Calculated properties

Ti$_3$Nb$_3$Au (P$\bar{1}$); DFT-r2SCAN; formation enthalpy: -0.12 eV/atom
Rb$_3$Na$_2$PbF$_9$ (P$\bar{3}$m1); DFT-r2SCAN; formation enthalpy: -2.73 eV/atom
Cs$_3$Pu$_2$Cl$_8$ (P$\bar{1}$); r2SCAN+U; formation enthalpy: -2.35 eV/atom
TiFeSi2 (Immm); DFT-r2SCAN; formation enthalpy: -0.57 eV/atom
Cs$_4$Au$_2$BiAs (Amm2); r2SCAN+rVV10; formation enthalpy: -0.58 eV/atom
RbSr$_2$IO$_6$ (P2$_1$/c); DFT-r2SCAN; formation enthalpy: -1.90 eV/atom
LaNiPdSn$_2$ (P4/nmm); DFT-r2SCAN; formation enthalpy: -0.70 eV/atom
NbBi$_2$ (I4/mcm); r2SCAN+rVV10; formation enthalpy: 0.05 eV/atom
Sn5Se4S (C2/m); r2SCAN+rVV10; formation enthalpy: -0.43 eV/atom
Sr$_3$VN$_3$ (Cmcm); DFT-r2SCAN; formation enthalpy: -1.10 eV/atom
CaCu$_2$F$_9$ (P321); DFT-r2SCAN; formation enthalpy: -2.10 eV/atom
Au$_{14}$ZnIn (P4/mmm); DFT-r2SCAN; formation enthalpy: -0.06 eV/atom
Ni12CuZn3 (P4/mmm); DFT-r2SCAN; formation enthalpy: -0.06 eV/atom
Ce2Ni3OsSi4 (P-4m2); DFT-r2SCAN; formation enthalpy: -0.82 eV/atom
Cs$_2$RbHgH$_5$ (I4/mcm); DFT-r2SCAN; formation enthalpy: -0.21 eV/atom
La$_3$Y$_2$Ir$_2$ (C2/m); DFT-r2SCAN; formation enthalpy: -0.58 eV/atom
RbCaPuCl6 (P-31c); r2SCAN+rVV10; formation enthalpy: -2.54 eV/atom
Li2HgCdF6 (Cm); DFT-r2SCAN; formation enthalpy: -2.47 eV/atom
Sc$_2$TiNi$_2$ (P4/mbm); DFT-r2SCAN; formation enthalpy: -0.32 eV/atom
Zr$_2$Fe$_3$Co (R$\bar{3}$m); DFT-r2SCAN; formation enthalpy: -0.20 eV/atom
C$_{10}$H$_{10}$Br$_2$Cl$_4$CuN$_2$ (P$\bar{1}$); r2SCAN+rVV10; formation enthalpy: -0.21 eV/atom
Pd$_4$AuIn (C2/m); DFT-r2SCAN; formation enthalpy: -0.35 eV/atom
Y$_2$Ni$_4$In$_3$ (Cmce); DFT-r2SCAN; formation enthalpy: -0.38 eV/atom
Zr5Ir3 (P63/mcm); DFT-r2SCAN; formation enthalpy: -0.81 eV/atom
P4S6 (P21/c); r2SCAN+rVV10; formation enthalpy: -0.20 eV/atom [experimental value: P2S3 (phase not stated): formation enthalpy -19.2 kcal/mol (relative to white phosphorus)]
InGa3Te4 (P63mc); r2SCAN+rVV10; formation enthalpy: -0.41 eV/atom
double perovskite Ca$_2$NiOsO$_6$; r2SCAN+U; formation enthalpy: -2.17 eV/atom
MoFe$_3$Pt$_{12}$ (P4/mmm); DFT-r2SCAN; formation enthalpy: -0.29 eV/atom
Cu$_2$V$_3$(P$_5$TeO$_{20}$)(PO$_4$) (P1); r2SCAN+U; formation enthalpy: -2.18 eV/atom
C$_{16}$H$_{26}$B$_2$N$_2$O$_8$ (P1); r2SCAN+rVV10; formation enthalpy: -0.52 eV/atom
VMn5Ga2 (I4/mmm); DFT-r2SCAN; formation enthalpy: -0.19 eV/atom
Zn2Ni9O13 (C2/m); r2SCAN+U; formation enthalpy: -1.14 eV/atom